Computed values

When Na on a ZnSe(001) substrate is calculated with r2SCAN, the areal energy density of the interface is -2.37 J m⁻².
When Fm-3m Pt(111) on I4/mmm Mn2Au(110) is calculated with r2SCAN+rVV10, the ideal work of separation is 4.41 J m⁻², the minimum interfacial distance is 2.63 Å and the contact potential is 1.17 eV.
We ran r2SCAN on Mn4Fe8AlB4 (space group P-4m2) and found that its G is 102 GPa and its Young's modulus (Y) is 257 GPa.
When PtTe2 monolayer supported on Y(0001) is calculated with r2SCAN+rVV10 (remark: the sheet didn't stay whole), the unrelaxed interfacial cleavage energy is 1.92 J m⁻², the out-of-plane spacing between the 2D layer and the electrode is 2.51 Å, the contact work function is 3.37 eV and the VL shift on addition of the two-dimensional layer is 1.24 eV.
When the TiRu(110)/AlN(11-20) interface is calculated with r2SCAN+rVV10, the minimum interfacial distance is 1.98 Å and the interface dipole (ID) is 0.788 eV.
When tetragonal Cs2RbAgGe9 (space group #75) is calculated with r2SCAN, the volume per atom is 36.7 Å³/atom.
When AuBr(001) covered by tetragonal GeO2(100) is calculated with r2SCAN+rVV10 with HSE06 band edges, the VBO (GeO2 − AuBr) is -3.16 eV and the CBO (GeO2 − AuBr) is -1.92 eV.
When Im-3m Na(100) on Fd-3m Ge(110), fit 4 is calculated with r2SCAN+rVV10 with HSE06 band edges (remark: this method failed a lab check: a barrier's change between two metals on one substrate), the electron Schottky barrier is 0.779 eV and the hole Schottky barrier is -0.108 eV.
When WS2(0001) covered by MgO2H2(0001) is calculated with r2SCAN+rVV10 with HSE06 band edges, the VBO (MgO2H2 − WS2) is -0.507 eV and the CBO (MgO2H2 − WS2) is 4.53 eV.
We ran r2SCAN+rVV10 with HSE06 band edges on MgGeP2(110) covered by CdF2(111) and found that its VBO (CdF2 − MgGeP2) is -4.40 eV and its CBO (CdF2 − MgGeP2) is -1.26 eV.
When ZnO(10-10) covered by PdF4(010) is calculated with r2SCAN+rVV10 with HSE06 band edges, the VBO (PdF4 − ZnO) is -0.815 eV and the CBO (PdF4 − ZnO) is -0.381 eV.
We ran HSE06 with spin-orbit coupling where it matters, at 300 K on trigonal TeO3 (space group #150) (carriers: electrons) and found that its density of states effective mass for electrons m_de with the HSE06 hybrid functional is 0.49 m_0.
When MnB (space group Cmcm) is calculated with r2SCAN, the B_0 is 252 GPa.
When RbLuSe2(10-14) covered by KF(100) is calculated with r2SCAN+rVV10 with HSE06 band edges, the VBO (KF − RbLuSe2) is -4.63 eV and the CBO (KF − RbLuSe2) is 1.11 eV.
When tetragonal V4ZnAl (space group #123) is calculated with r2SCAN, the volumetric mass density is 5.86 g/cm3, the formation energy with respect to competing phases is 123 meV/atom, the E_coh per atom is 4.04 eV atom⁻¹ and the N(E_F) is 0.54 per eV per atom.
We ran r2SCAN+rVV10 with HSE06 band edges on hexagonal NbN(10-11)/Li2Se(111), coincidence cell 4 (remark: this method failed a lab check: a barrier's change between two metals on one substrate) and found that its electron Schottky barrier is 0.281 eV and its hole Schottky barrier is 3.40 eV.
We ran r2SCAN+rVV10 with HSE06 band edges on InI(010) covered by AlAs(110) and found that its VBO (AlAs − InI) is -0.243 eV and its CBO (AlAs − InI) is 0.321 eV.
When the AlN(0001)A/ZnO(0001)B interface, coincidence cell 4 is calculated with r2SCAN+rVV10, the ideal work of separation is 5.01 J m⁻², the minimum interfacial distance is 1.82 Å and the interface dipole (ID) is 0.539 eV.
When tetragonal Ti3P (space group #86) is calculated with r2SCAN, the ΔH_f is -0.93 eV atom⁻¹.
When the MgI2(0001)/K2Pt(110) interface, coincidence cell 2 is calculated with r2SCAN+rVV10, the ideal work of separation is 0.257 J m⁻², the minimum interfacial distance is 2.99 Å and the interface dipole (ID) is 0.321 eV.
When tetragonal Ni4Zn2Si (space group #123) is calculated with r2SCAN, the ΔH_f is -0.28 eV atom⁻¹.
We ran r2SCAN on CdIn5Sn2O12 (space group R3) and found that its B_0 is 165 GPa.
We ran HSE06+SOC on the In0.125Al0.3125Ga0.5625N–GaN heterointerface, pseudomorphic on GaN(0001) (remark: this method failed a lab check: barrier for holes) and found that its VBO (In0.125Al0.3125Ga0.5625N − GaN) is -0.0110 eV.
We ran r2SCAN+rVV10 on the MgB2(0001)/W5Si3(101) interface, coincidence cell 2 and found that its ideal work of separation is 4.41 J m⁻², its minimum interfacial distance is 2.05 Å and its contact potential is 0.879 eV.